Calculated properties

ordered Ga0.5Al0.5N in P3m1, no. 156
functional: HSE06+BSE
589 nm refractive index with excitonic contributions included: 2.374